Compound & Symmetry & Theory & Remark & ΔH_f [eV/atom] \\
\hline
hexagonal MoPt₅ & P6̄2m & PET-OMAD-S (machine-learned potential) & - & -0.22 \\
Zr2NiAl & Pmm2 & SCAN+rVV10 & - & -0.34 \\
orthorhombic Sc₂AgGa₃ & Pmm2 & vdW-DF3-opt1 & - & -0.55 \\
orthorhombic TiAuAl & Immm & r²SCAN & - & -0.51 \\
monoclinic In₂SSe₂ & C2/m & r²SCAN & - & -0.69 \\
monoclinic NbTe₃Se₈ & C2/m & HSE06+D3(BJ) & - & -0.16 \\
Lu2ZnC & P63/mmc & GGA-PBEsol & - & -0.27 \\
monoclinic WZr₃Si₃Ge & Pm & LDA & doubtful: it includes the strain energy of another functional's geometry & -0.67 \\
hexagonal Ti₂Te & P6₃/mmc & HSE & - & -0.36 \\
HgZn2Sn2Te5 & Imm2 & GGA-PBEsol & - & -0.18 \\
hexagonal HfZrCSe & P6₃mc & r²SCAN & - & -1.38 \\
BaCd2S3 & Immm & N12 & - & -0.87 \\
tetragonal TiGeO₄ & I4̄m2 & RPA@r2SCAN & - & -2.47 \\
tetragonal MnZnS₂ & P4̄m2 & LDA & - & -0.53 \\
Ta2GaC MAX phase & P63/mmc & LDA & - & -0.59 \\
orthorhombic IrWO₅ & Amm2 & rMS-RPBEl & - & -1.10 \\
orthorhombic Pt₃SiGe & Cmcm & GGA-PBEsol & - & -0.59 \\
cubic MgZrAuAg & F4̄3m & mBEEF & - & -0.53 \\
Pd5Al & C2/m & r²SCAN & - & -0.45 \\
orthorhombic Mg₂ZnCdHf₂O₈ & Imm2 & optB86b-vdW & doubtful: it includes the strain energy of another functional's geometry & -2.83 \\
GaAlTe2Se & Cmc21 & LDA & - & -0.45 \\
orthorhombic CsH₂I & Pmmn & SevenNet-0+D3(BJ) (machine-learned potential) & doubtful: it relaxed to a cell whose proportions differ from the given one's by over 8% & -0.89 \\
trigonal Ca₂Zn₃ & P3̄m1 & GGA-PBEsol & - & -0.16 \\
monoclinic Ga₂SeS & Cm & rev-vdW-DF2 & - & -0.58 \\